According to transition-state theory on ωB97M-V//r²SCAN+rVV10, the reaction C2H5* → C2H4 + H* at a full inhibitor layer of iodoethane (bound by EtI → C2H5* + I*; 1.7 per nm²) on non-crystalline HfO<sub>2</sub> with 6.7 surface OH groups per square nanometer (1.19 nm² supercell) (remark: r2SCAN+rVV10 missed its lab check on layers' densities and losses; one patch of a glass that a learned potential made) has a Arrhenius activation energy of the forward reaction (250 °C) of 2.20 eV, a log10 of the rate constant of the forward reaction in s⁻¹ (250 °C) of -8.2, a log10 of the reverse rate constant in s⁻¹ (250 °C) of -0.4, a Arrhenius activation energy of desorption of the gaseous product (250 °C) of 0.40 eV and a log10 of the rate constant of desorption of the gaseous product in s⁻¹ (250 °C) of 11.2.
According to transition-state theory on HSE06-D3(BJ)//r²SCAN+rVV10, the reaction C3H7O* + H* → iPrOH at a full inhibitor layer of isopropanol (bound by iPrOH + OH* → C3H7O* + H2O; 3.6 per nm²) on amorphous Al2O3 with 7.2 OH per nm² (1.11 nm² cell) (remark: r2SCAN+rVV10 missed its lab check on layers' densities and losses; one patch of a glass that a learned potential made; the slab has a lower form) has a Arrhenius activation energy of the forward reaction (250 °C) of 0.77 eV, a log10 of the rate constant of the forward reaction in s⁻¹ (250 °C) of 5.2, a log10 of the reverse rate constant in s⁻¹ (250 °C) of 9.2, a Arrhenius activation energy of desorption of the gaseous product (250 °C) of 0.76 eV and a log10 of the rate constant of desorption of the gaseous product in s⁻¹ (250 °C) of 10.3.